{"formula": "BaSrCdAs2", "sg": "Cmc21", "case": "(100) surface, 6.7 Å film", "xc": "HSE06 hybrid DFT", "ionization potential [eV]": 3.97}
{"formula": "ordered Zr₀.₅Ti₀.₅S₂", "case": "Hf(Zr) center in a sheet, 1/6 substitution", "xc": "HSE12s", "ionization potential [eV]": 6.86}
{"formula": "Zn₅S₂SeTe₂", "sg": "R3m", "case": "(11-20)-oriented surface, 8.1 Å thin film", "xc": "HISS+SOC", "ionization potential [eV]": 6.13}
{"formula": "FrTlCl3", "case": "(110) film, about 8 Å thick, with Br for the outermost Cl", "xc": "r2SCAN meta-GGA", "ionization potential [eV]": 6.64}
{"formula": "In₇GaSe₅S₃", "sg": "Pm", "case": "isolated sheet, number of layers: 1", "xc": "r²SCAN+D3(BJ)", "remark": "doubtful", "ionization potential [eV]": 6.24}
{"formula": "β-tellurium monoiodide", "case": "isolated sheet, number of layers: 1", "xc": "vdW-DF3-opt1", "ionization potential [eV]": 5.96}
{"formula": "TiSnPtS₆", "sg": "Cm", "case": "isolated sheet, layer count 2", "xc": "rVV10", "remark": "doubtful", "ionization potential [eV]": 6.28}
{"formula": "ScAgTe₂", "sg": "P-3m1", "case": "(10-10)-oriented surface, 10.8 Å thin film", "xc": "SOGGA", "ionization potential [eV]": 5.01}
{"formula": "zirconium diiodide (ZrI₂)", "case": "isolated sheet", "xc": "DFT (PBEsol)", "ionization potential [eV]": 4.11}
{"formula": "In₂Al₂S₃Se", "case": "isolated sheet", "xc": "DFT-LDA", "remark": "doubtful", "ionization potential [eV]": 6.41}
{"formula": "ordered AgCl₀.₅Br₀.₅", "sg": "Fmm2", "case": "(0 1 0)-oriented surface, 11.8 Å thin film", "xc": "DFT (PBEsol)", "ionization potential [eV]": 6.04}
{"formula": "cesium hydride (CsH)", "sg": "P6₃/mmc", "case": "(10-10)-oriented surface, 14.9 Å thin film", "xc": "SCAN", "ionization potential [eV]": 2.31}
{"formula": "MgCdZn₃Te₅", "case": "slab model of the (010) surface, ca. 9 Å thick, in the ordered crystal's own setting, outermost Te sites occupied by Se", "xc": "optPBE-vdW", "ionization potential [eV]": 5.63}
{"formula": "KTlSe₃", "sg": "Cmc2₁", "case": "(1 1 0)-oriented surface, 18.0 Å thin film", "xc": "PBEsol+D3", "ionization potential [eV]": 4.66}
{"formula": "Cd₂HgO₃", "sg": "R-3m", "case": "(10-10)-oriented surface, 5.9 Å thin film", "xc": "r²SCAN+D4", "ionization potential [eV]": 5.16}
{"formula": "Pb3CdSSe3", "case": "sheet", "xc": "HSE06 hybrid DFT", "remark": "doubtful", "ionization potential [eV]": 4.95}
{"formula": "WSTe", "sg": "Pmma", "case": "isolated sheet, number of layers: 1", "xc": "DFT-LDA", "ionization potential [eV]": 5.03}
{"formula": "francium astatide (FrAt)", "sg": "Pm-3m", "case": "(1 1 0)-oriented surface, 6.6 Å thin film", "xc": "r2SCAN meta-GGA", "ionization potential [eV]": 5.00}
{"formula": "BaBi₂O₄", "sg": "R-3m", "case": "isolated sheet, number of layers: 1", "xc": "TASK", "ionization potential [eV]": 4.49}
{"formula": "La₂WN₄", "sg": "Fddd", "case": "(0 1 0)-oriented surface, 10.6 Å thin film", "xc": "r2SCAN meta-GGA", "ionization potential [eV]": 4.20}
{"formula": "pyrite-type platinum dioxide", "case": "(1 1 0)-oriented surface, 10.4 Å thin film", "xc": "HSE06 hybrid DFT", "ionization potential [eV]": 7.07}
{"formula": "Pb₂OF₂", "sg": "P4₂/nmc", "case": "(1 0 0)-oriented surface, 16.3 Å thin film", "xc": "r2SCAN meta-GGA", "ionization potential [eV]": 6.60}
{"formula": "Hg2Zn3Se3Te2", "sg": "Cm", "case": "(010) surface, 8.5 Å film", "xc": "N12-SX", "ionization potential [eV]": 5.65}
{"formula": "CdSnAsSb", "sg": "Cc", "case": "(0 1 0)-oriented surface, 9.0 Å thin film", "xc": "r2SCAN meta-GGA", "ionization potential [eV]": 5.02}